Compound; Space group; Case; Functional; Remark; Result
amorphous mixed oxide of indium, gallium and zinc in the atomic proportions 1:3:2; -; O atom (neighbours Zn at 1.98 Å (which has 5 O), In at 2.05 Å (5 O), In at 2.14 Å (6 O), In at 2.21 Å (6 O)), non-defective cell, melt-quench realization 6; r2SCAN meta-GGA; "not checked against measurements; a learned potential made the glass"; ΔEB(O 1s, initial state) with respect to the pristine-film O average -0.02 eV
monoclinic Ga₂O₃; -; point defect Sr_Ga, q = 0, S = 1/2, 6-fold coordinated Ga site with a mean O–Ga distance of 2.00 Å, approximate C1 symmetry; PBEsol on HSE06 geometries; a lower, rearranged state exists; "total spin-up minus spin-down population of the Ga atoms -0.01 electrons; total spin-up minus spin-down population of the O atoms 0.99 electrons; total spin-up minus spin-down population of the Sr atoms 0.01 electrons"
baddeleyite-type HfO₂; -; (S_O + Sc_Hf) complex, energetically preferred configuration in each charge state; DD-r2SCAN; not checked against measurements; "V_rel (q = +3, EF = VBM) 3.6 Å³; relaxation volume at charge +3, Fermi level at the bottom of the conduction band 7.3 Å³; dE_f/dε_∥ ((001) biaxial strain, tension positive, charge state +3, EF = E_VBM) -230 meV/%; first derivative of the defect formation energy with respect to tensile strain, [100] uniaxial stress, q = +3, Fermi level pinned at the top of the valence band 32 meV/%"
hydroxylated (101) face of α-cristobalite SiO₂ with 4.9 OH nm⁻² present as single silanols; -; "band of the Si-O stretch of OH bonded to Hf and Si (mixed with the torsion of OH bonded to Si; 2 modes per cell) at the reacting site before the step Hf-O-H* + GaMe3 → Hf-O-GaMe2* + CH4 (earlier: HfCl4 binds at O-H and loses Cl as HCl, then H2O replaces the grafted group's Cl with OH, releasing HCl (three times)), 1.6 nm² per periodic cell"; r2SCAN+rVV10; -; "mean internuclear distance r of the bonds taking part in the stretch 1.668 Å; bond-parallel Cartesian force constant k∥ between the two bonded atoms 19.9 eV/Å²; contrib. of named motion to band 47 %"
amorphous In-Ga-Zn oxide (In:Ga:Zn = 2:1:3); -; "O atom (bonded to 1 In, 1 Ga and 1 Zn; 2.93 Å from the defect) at an O vacancy holding two H (charge 0; as two H on metals; the missing O was bonded to 2 In and 2 Zn; nearest metals In at 2.2 Å, In at 2.2 Å, Zn at 2.4 Å, Zn at 3.1 Å and Zn at 3.1 Å)"; r2SCAN meta-GGA; "such values missed their lab check; a learned potential made the glass"; "NQCC C_Q for ¹⁷O 4.95 MHz; quadrupolar asymmetry 0.30"
one hydrogen atom incorporated on the tantalum sublattice of TaSi₂ at 1.2 Å below the silicon-terminated (101̄2) face; -; H off-centre in the vacancy, vacancy formation energy included; BEEF-vdW on rescaled rev-vdW-DF2 geometries; "the same calculation in rev-vdW-DF2 missed its lab check on pure metals; metastable, as the impurity lies lower away from the site"; "E_subst(H_Ta) relative to ½ H₂(g) and Ta(s) 2.75 eV; segregation energy relative to the equivalent site 4.2 Å below the surface (negative if this site is favored) -1.53 eV"
A-La₂O₃; -; point defect Fe_La, charge +1, spin 3, about Cs symmetry, nucleus: O with 5 La at 2.68 to 2.80 Å and 4 O at 2.97 to 3.02 Å, 3.31 Å from the atom with the most spin; PBEsol on HSE06 geometries; not a gapped ground state in this method; "isotropic ¹⁷O HFCC -3.58 MHz; uniaxial hyperfine constant b of the oxygen-17 nucleus (A∥ = a + 2b) -13.9 MHz; ¹⁷O quadrupolar coupling constant CQ -9.62 MHz; net spin within the atom's Voronoi cell 0.589 electrons"
RuCp2 adsorbed on hydroxylated monoclinic ZrO2(001), with 7.5 bridging OH per nm²; -; undissociated, 0.93 molecules/nm²; ωB97M-V//r2SCAN+rVV10; not checked against measurements; energy of adsorption, negative when adsorption is favorable -0.79 eV
Cu; Fm3̄m, cubic; ordered alloy formed by replacing 1 out of every 16 Cu atoms with Ru, Cu₁₅Ru, neutral, Im-3m symmetry; r2SCAN meta-GGA; -; mean a-axis lattice parameter in terms of the host cell 3.593 Å
zinc-blende GaAs; -; (Si_As + V_As) complex, charge +1, spin 1/2, about Cs symmetry, nucleus: Ga with 1 Si at 2.35 Å and 2 As at 2.42 Å, 4.32 Å from the atom with the most spin; HSE06 hybrid DFT; "this charge is never the stable one; the isotropic part lacks core polarization"; "⁶⁹Ga isotropic hyperfine coupling 15.0 MHz; ⁶⁹Ga anisotropic hyperfine parameter b (A∥ = a + 2b) 10.4 MHz"
atomic H adsorbed on Ir(211) precovered with 2.2 acac per nm²; -; 1.82 nm² cell, acac: acetylacetonate; rev-vdW-DF2; -; shortest adsorbate-to-substrate H–Ir bond distance 1.75 Å
a-InGaZnO₄ model prepared by cooling at 3 K/ps; -; "In atom (bonded to 6 O; 3.58 Å from the defect) at an O vacancy holding one H (charge -1; as H on metal; the missing O was bonded to 2 Ga and 2 Zn; nearest metals Ga at 1.6 Å, Zn at 1.7 Å, Zn at 2.0 Å, Ga at 2.5 Å and Zn at 3.4 Å)"; r2SCAN meta-GGA; "such values missed their lab check, which had only other elements; a learned potential made the glass; it may ionize in a larger cell; metals trap two of the electrons, and in HSE06 such forms are almost never as stable as charge +1"; "¹¹⁵In NQCC (C_Q) 151 MHz; quadrupolar asymmetry 0.77"
α-GaN; -; point defect Co_Ga, charge +1, spin 5/2, about C3v symmetry, nucleus: Ga with 4 N at 1.93 to 1.99 Å, 3.19 Å from the atom with the most spin, mean of 3 alike; HSE06 hybrid DFT; the isotropic part lacks core polarization; "⁶⁹Ga isotropic hyperfine coupling -5.75 MHz; ⁶⁹Ga anisotropic hyperfine parameter b (A∥ = a + 2b) 1.65 MHz"
antipolar Pbca phase of HfO₂ with 12.5% cation-site Gd and 6.25% anion-site F substitution; -; σ = 0, single SQS configuration, Hf₂₈Gd₄O₆₀F₄; HSE06 on r2SCAN+rVV10 geometries; "not checked against measurements; 4f levels left out"; "highest occupied energy level vs. that of the polar Pca2_1 polymorph, aligned on the anions -0.06 eV; CBM relative to the polar Pca21 phase's CBM, anion-aligned -0.10 eV"
In-Zn-O in the amorphous phase (In:Zn at. ratio 1:5); -; O atom (bonded to 4 Zn at 1.92 to 1.99 Å), non-defective cell, melt-quench realization 4; r2SCAN with semicore states; "such values missed their lab check; a learned potential made the glass"; NQCC C_Q for ¹⁷O 2.51 MHz
reaction CH₃CH₂OH* → CH₂CH₂OH* + H* on Ru(0001) precovered with 1.3 COD per nm²; -; 1.59 nm² cell, cod: 1,5-cyclooctadiene; rev-vdW-DF2; not checked against measurements; reaction energy with each species adsorbed separately -0.17 eV
amorphous In-Ga oxide (In:Ga = 1:5); -; "In atom (bonded to 6 O; to 5 O without the defect; 2.86 Å from the defect) at interstitial H (charge +1; as a hydroxyl; nearest metals Ga at 2.4 Å, Ga at 2.6 Å, Ga at 2.7 Å, In at 2.8 Å and In at 2.9 Å)"; LAK on r2SCAN geometries; "such values missed their lab check, which had only other elements; a learned potential made the glass; the sign means little, as η is near 1"; ¹¹⁵In NQCC (C_Q) -167 MHz
F⁻-induced Si–O bond scission in the SiO₂ model cluster Si(OSiH₃)₂Cl-OSiH₃ in water; -; extra explicit waters: 3, etchant: 1 M, mechanism: associative; r2SCAN-D4/SMD//B3LYP-D4; this method missed its lab check; "G_rel of the intermediate (adduct, 25 °C, separated reactants as reference) 0.7 kJ/mol; ΔG(separated reactants → product complex) at 25 °C 2.3 kJ/mol"
clean Pt(111); -; ordered monolayer of the phosphonic acid C11H25O3P (R-PO(OH)2 → RPO3H* + ½ H2, R = undecyl), molecules packed at 4.28 per nm², 2 to a cell; r2SCAN+rVV10 on rev-vdW-DF2 geometries; not checked against measurements; "grafting energy per molecule from the vapour onto the ungrafted surface (favourable when negative) -1.84 eV; bare-surface work function Φ0 5.84 eV"
gaseous MoMe5; -; name: pentamethylmolybdenum; G0W0@ωB97X-D3(BJ)//ωB97X-D3(BJ); not checked against measurements; "EB of occupied level 7 (numbered from the HOMO, degenerate levels grouped) 13.1 eV; EB of occupied level 8 (numbered from the HOMO, degenerate levels grouped) 13.5 eV; EB of occupied level 9 (numbered from the HOMO, degenerate levels grouped) 14.3 eV; EB of occupied level 10 (numbered from the HOMO, degenerate levels grouped) 14.8 eV; EB of occupied level 11 (numbered from the HOMO, degenerate levels grouped) 21.1 eV; EB of occupied level 12 (numbered from the HOMO, degenerate levels grouped) 21.3 eV"
wurtzite ZnO with Al on 4.17% of the cation sites and compensating vacancies on 2.08% of the cation sites; -; stress-free, one quasi-random Zn45Al2O48 cell; DFT-LDA; the same calculation in r2SCAN+rVV10 missed its lab check; "ε∞ (E ⊥ c) 4.82; ε∞ (E ∥ c) 4.86"
amorphous mixed oxide of indium, gallium and zinc in the atomic proportions 2:3:1; -; "O atom (bonded to 2 Ga; to 2 Ga and 1 Zn without the defect; 2.53 Å from the defect) at an O vacancy with one H 2.0 Å away (charge -1; as H on metal; the missing O was bonded to 1 In and 2 Ga; the metals nearest to the vacant site are In at 1.5 Å, Ga at 2.0 Å, Ga at 2.6 Å, Zn at 3.3 Å and Ga at 3.4 Å)"; r2SCAN meta-GGA; "such values missed their lab check; a learned potential made the glass; it may ionize in a larger cell; metals trap two of the electrons, and in HSE06 such forms are almost never as stable as charge +1; the sign means little, as η is near 1"; "NQCC C_Q for ¹⁷O 4.38 MHz; quadrupolar asymmetry 0.93"
HfN (hafnium nitride); Fm3̄m, cubic; germanium diffusing by the vacancy mechanism, N-site substitutional–vacancy pair, vacancy also on the N site; r2SCAN meta-GGA; not checked against measurements; solute–vacancy binding energy (positive = attractive) 0.21 eV
reaction TiCpCl3* → TiCpCl2* + Cl* on Si-terminated C54-TiSi2(111) precovered with 3.7 N(CH3)2 per nm²; -; slab cell with a surface area of 1.36 nm²; optB88-vdW//rev-vdW-DF2; "the same calculation in rev-vdW-DF2 missed its lab check on clean surfaces' barriers; the layer rearranges into a higher form than its reference, and a lower one may exist"; "forward barrier Ea,fwd, referenced to the adsorbed reactant 1.26 eV; transition-state level on the energy profile, with the gas-phase reactant as zero 0.41 eV"
SnO₂ (P42/mnm) heavily doped with Se to 1.7×10²¹ cm⁻³ (3.12% substitution of O); -; neutral dopant array, unrelaxed cell (undoped r2SCAN lattice), site symmetry m, SOC off; r2SCAN meta-GGA; "not checked against measurements; another form is close in energy, and other methods may prefer it"; "calculated average energy of the next-to-lowest dopant band within the band gap, referenced to the valence-band maximum 0.74 eV; calculated second-lowest gap impurity band minimum relative to the VBM 0.70 eV; calculated top of the second-lowest impurity band in the band gap, measured from the valence band maximum 0.78 eV; filling of the second-lowest dopant-induced band in the gap 100 %; Se weight of the second-lowest in-gap impurity band 44 %; share on Se's neighbours of the second-lowest impurity band in the gap 5 %"
SiCl4 adsorbed on Si-terminated NbSi2(10-12) precovered with 3.3 N(CH3)2 per nm²; -; 1.53 nm² cell; rev-vdW-DF2; the search may have missed a lower arrangement of the layer; longest Cl-Si bond length in the adsorbate 2.04 Å
amorphous mixed oxide of indium, gallium and zinc in the atomic proportions 1:3:6; -; "Zn atom (bonded to 4 O; to 5 O without the defect; 2.59 Å from the defect) at an O vacancy holding one H (charge -1; as H on metal; the missing O was bonded to 1 Ga and 3 Zn; nearest metals Ga at 1.8 Å, Zn at 2.0 Å, Zn at 2.0 Å, Zn at 2.6 Å and In at 3.3 Å)"; HSE06 on r2SCAN geometries; "such values missed their lab check; a learned potential made the glass; it may ionize in a larger cell; metals trap two of the electrons, and in HSE06 such forms are almost never as stable as charge +1"; ⁶⁷Zn C_Q 17.0 MHz
bilayer of GaSe-type Ga2SSe (S-Ga-Ga-Se from the bottom) on HfS2 in AbC AccA stacking; -; stacking listed bottom to top, anions in uppercase, layers strained to a common in-plane lattice constant; DFT-LDA; not checked against measurements; "VBM energy with the top-side vacuum level set to zero -5.978 eV; E_CBM w.r.t. the vacuum above the top surface -5.181 eV"
the reaction SiH2I2* → SiHI2* + H* on Si-terminated tetragonal MoSi2(112) precovered with 8.1 Cl per nm²; -; 1.24 nm² cell; RPBE//rev-vdW-DF2; "the layer has a lower arrangement that the search missed; the surface itself rearranges; the layer rearranges into a higher form than its reference, and a lower one may exist; may include a further rebuilding of the surface"; transition-state level on the energy profile, with the gas-phase reactant as zero 3.33 eV
OH/4H-SiC(0001) (1 ML, Si on-top sites); -; band of the bend of OH bonded to Si (5 modes per cell) at the reacting site after the step O-H* + MoO2Cl2 → O-MoO2Cl* + HCl, 1.0 nm² per periodic cell; DFT (PBEsol); "not checked against measurements; an idealized termination; the product may have lower forms; rough, from few k-points"; IR band intensity per simulation cell (sum over both field directions parallel to the surface) 250 km/mol
threefold-coordinated Si atom bonded to two Si and one O, close to the HfSiO₄/Si(001) interface; -; 0.7 Å into the Si from interface 1, the upper (001) face of Si against HfSiO4, total charge 0, reaction: Si• + HCl → Si-Cl + H; HSE06 hybrid DFT; "one path at one site in one model; not checked against measurements"; asymptotic reaction energy (separated reactants to separated products) 0.68 eV
In-Ga-O in the amorphous phase (In:Ga at. ratio 1:1); -; O atom (neighbours In at 2.07 Å (which has 5 O), In at 2.09 Å (6 O), In at 2.09 Å (6 O)), quenched structure 8, no defects, broadening of 1 eV, energy axis shifted so the ZnO peak matches experiment; r2SCAN with a full core hole; "not checked against measurements; a learned potential made the glass"; "O K-edge absorption cross section at the 1st of 3 peaks 1.02 Mb; O K-edge XANES peak height (absolute cross section, 2nd of 3 peaks) 0.62 Mb; O K-edge XANES peak cross-section (peak 3 of 3) 0.75 Mb"